DFT results

## monoclinic HfO<sub>2</sub> (P2<sub>1</sub>/c, monoclinic), tin–fluorine defect pair (Sn<sub>Hf</sub>–F<sub>O</sub>), charge 0, spin 1/2, on the O site with 3 Hf at a mean 2.08 Å, about C1 symmetry, nucleus: O with 3 Hf at 2.09 to 2.20 Å, 2.55 Å from the atom with the most spin
r²SCAN on HSE06 geometries results
remark: this charge is never the stable one; in a test radical the isotropic part was over 25% off the all-electron value
isotropic ¹⁷O hyperfine coupling a: -56.7 MHz
axial ¹⁷O hyperfine coupling b (A∥ = a + 2b): -9.33 MHz